Within PBE0-D3(BJ)//ωB97X-D3(BJ), the reaction MnH(CO)₄(g) + e⁻ → Mn(CO)₄⁺(g) + H(g) + 2e⁻ (remark: not checked against measurements; a ground state's spin is unsure) is found to have a thermochemical onset at 0 K of 9.64 eV. Within optB88-vdW//rev-vdW-DF2, the reaction Ir(acac)3* → Ir(acac)2* + acac* on Ir(111) precovered with 1.9 acac per nm² (1.61 nm² cell, acac: acetylacetonate) (remark: the same calculation in rev-vdW-DF2 missed its lab check on clean surfaces' barriers; the barrier may be too high, as the path starts above the reactants' lowest state; DFT didn't follow the whole path) is found to have a forward barrier E_a,fwd, referenced to the adsorbed reactant of 2.18 eV and an apparent activation energy relative to the gas-phase reactant of 0.73 eV. Within scalar-relativistic CCSD(T), a pair of neutral O and Hf atoms in vacuum (most stable electronic state found within the spin-unrestricted approach) (remark: unlike r2SCAN's) is found to have a N_α − N_β at R = 0.4 Å of 0.00, a N_α − N_β at R = 0.6 Å of 2, a N_α − N_β at R = 0.7 Å of 2, a N_α − N_β at R = 0.8 Å of 2 and a N_α − N_β at R = 1 Å of 0.00. Interstitial Ge in diamond-cubic Ge (Fd-3m) (net spin 0 μB at charge +2 and 1 μB at charge +1) was studied in r²SCAN (remark: one charge is never the lowest (negative U); one vibration describes it poorly; one charge would lose its carrier to a band; the carrier changes its orbital on the way; such barriers missed their lab check, and real ones can be far lower), where its classical barrier for hole capture at charge state +1 (configuration-coordinate diagram) equals 0.10 eV. An N atom (bonded to 2 C and Hf) of intact adsorbed Hf(NEtMe)4 on hydroxylated monoclinic HfO₂ (-111) facet with 2.3 terminal OH and 2.3 μ-OH groups per nm² (at a coverage of 0.76/nm²) was studied in r²SCAN+rVV10, where its length of the N–C bond equals 1.46 Å, its length of the N–Hf bond equals 2.11 Å and its perpendicular height above the outermost heavy atom of the adsorbate-free substrate equals 3.2 Å. the pre-reaction complex of the gas-phase reaction Si(CH₃)₃(OCH₃) + HOSiH₂OSiH₂OH → Si(CH₃)₃(OSiH₂OSiH₂OH) + CH₃OH (singlet; second reactant: a molecular model of a pair of neighbouring silanols; surface modeled: silica) was studied in ωB97X-D3(BJ), where its r_Si–O (bond cleaved in the reaction) equals 1.69 Å, its silicon-oxygen bond order from Mayer analysis for the bond that the reaction breaks equals 0.90, its r_H–O (bond cleaved in the reaction) equals 0.97 Å, its hydrogen-oxygen bond order from Mayer analysis for the bond that the reaction breaks equals 0.89, its Si-O internuclear distance for the bond formed in going from reactants to products equals 3.56 Å and its Si-O Mayer bond order (bond formed by the reaction) equals 0.04. Within ωB97X-D3(BJ), gaseous MoO2Cl2(OMe2)⁻ (doublet, in loosely held pieces, anion of: dichloro(dimethyl ether)dioxomolybdenum) is found to have a net atomic charge of molybdenum in the Hirshfeld scheme of 0.66 e, a Hirshfeld atomic charge of each Cl of -0.34 e, a spin population (Hirshfeld) of the molybdenum atom of 0.79 and a Hirshfeld spin population ρ_spin of each Cl of 0.07. Within transition-state theory on HSE06-D3(BJ)//r²SCAN+rVV10, the reaction O-H* + Ru(tmm)(CO)3 → O-Ru(CO)3(tmm·H)* (Ru(tmm)(CO)3 = tricarbonyl(trimethylenemethane)ruthenium) at a full inhibitor layer of (dimethylamino)trimethylsilane (bound by SiMe3(NMe2) + H* → SiC3H9* + C2H7N; 2.0 per nm²), less one molecule per cell, on β-Si₃N₄(0001) surface terminated with 6.0 OH nm⁻² and 6.0 NH nm⁻² (at a gas pressure of 10 Pa, in a 1.50 nm² simulation cell) (remark: not checked against measurements; the slab has a lower form; with estimated vibrations) is found to have an Arrhenius parameter E_a for the rate constant from the adsorbed state at 250 °C of 1.38 eV, a log10 k_fwd (k_fwd in s⁻¹, adsorbed reactant) at 250 °C of -0.7, a log10(k_rev/s⁻¹) at 250 °C of 1.6 and a lg(r_f / s⁻¹) per site, reverse reaction excluded, T = 250 °C of -8.2. Within PBEsol with a finer k-mesh on r²SCAN+rVV10 geometries, a shorted ferroelectric capacitor with P4mm BaTiO₃(001) meeting the terminal Rh plane of RhAl(001) at both interfaces (film: 17 cation layers, termination: TiO₂, electrodes: RhAl (CsCl prototype) strained to the film, model: abrupt single-domain) (remark: the same calculation in r2SCAN+rVV10 missed its lab check; the electrode is strained by up to 5.7%; carriers spilled into the film in r2SCAN+rVV10, so barriers and fields reflect a pinned band edge, not the interface; includes any change in the interface's bonding) is found to have a ΔΦ_B for electrons (P away from electrode − P toward electrode) of 0.41 eV. An O atom (in OH; bonded to H, and to Ga and In of the surface) of reacted H2O (split into OH (on Ga and In) and H (on O)) on clean amorphous InGaZnO₄ (at a coverage of 0.86/nm²) was studied in r²SCAN ΔSCF on r²SCAN+rVV10 geometries (remark: its lab check passed, but had no case like this; one small patch, and a learned potential made the glass; other products may be lower), where its O 1s core-electron binding energy (CEBE) from the adsorbate-free substrate's vacuum level on a scale anchored to one measured line equals 538.43 eV, its O 1s binding energy shift relative to the substrate peak equals 2.39 eV, its initial-state component of the O 1s binding energy shift with respect to the substrate line equals 1.34 eV and its relaxation contribution to the O 1s chemical shift with respect to the substrate peak equals 1.05 eV. Within HSE06 on r²SCAN geometries, an O atom (bonded to 1 Ga and 3 Zn at 1.85 to 2.08 Å) in amorphous 3:1:2 indium-gallium-zinc oxide (non-defective cell, melt-quench realization 3) (remark: such values missed their lab check; a learned potential made the glass) is found to have a ¹⁷O C_Q of 2.12 MHz. Within transition-state theory on r²SCAN+rVV10 with RPBE's prefactor, one adsorbed copper atom at a step with a triangular microfacet (B type) on the (0001) surface of cobalt (remark: this method missed its lab check on barriers; the prefactor is assumed, and may be tenfold off; only a scale, as the barrier is under 3 kT) is found to have a rate constant k(250 °C) per path for descent of the step by the exchange mechanism of 8.8e+10 s⁻¹ and a rate constant k(400 °C) per path for descent of the step by the exchange mechanism of 1.7e+11 s⁻¹. the gas-phase ion-pair formation e⁻ + YCl3(OMe2) → YCl3⁻ + Me2O⁺ + e⁻ was studied in ωB97M-V//ωB97X-D3(BJ) (remark: not checked against measurements), where its thermochemical onset at 0 K equals 9.71 eV. polar orthorhombic (Pca21) ZrO2 with Ce on 6.25% of the cation sites ((111) film at -2% biaxial strain, one quasi-random Zr30Ce2O64 cell, single domain, axis 1 the long one and 3 along the polarization as counted from fluorite) was studied in GGA-PBEsol (remark: not checked against measurements), where its elastic modulus C11 equals 393 GPa, its elastic modulus C22 equals 384 GPa, its elastic modulus C33 equals 363 GPa, its elastic modulus C23 equals 136 GPa, its elastic modulus C13 equals 135 GPa and its elastic modulus C12 equals 170 GPa. a freestanding (0001)-oriented film of wurtzite GaN (P63mc, 5 cation layers thick) (unpassivated) was studied in r²SCAN+rVV10 (remark: not checked against measurements; unsure, as the film's gap is nearly or fully closed in r2SCAN+rVV10; it may have no barrier to the lower form; only metastable), where its E_vac(P+ face) − E_vac(P− face) equals -2.46 eV. Within r²SCAN+SOC + Boltzmann transport with a constant relaxation time, the lanthanum nickel phosphide LaNi₅P₃ (Cmcm) (after r2SCAN structural relaxation, unit cell with a < c < b) (remark: the same calculation in r2SCAN missed its lab check on Hall coefficients for a constant mean free path) is found to have a low-field Hall coefficient R_0 for H ∥ a at T = 295 K of 4.01 ×10⁻¹⁰ m³/C, a normal Hall coefficient at 295 K (low field along b, negative for n-type conduction) of -0.094 ×10⁻¹⁰ m³/C, a normal Hall coefficient at 295 K in a weak magnetic field parallel to c (negative for n-type conduction) of 3.36 ×10⁻¹⁰ m³/C and an orientationally averaged weak-field ordinary Hall coefficient at 295 K of 2.42 ×10⁻¹⁰ m³/C.